orthorhombic As2Ga3Sb (Imm2), under biaxial strain of -1.5% in the (001) plane by DFT (PBEsol) → volume 24.1 Å³/atom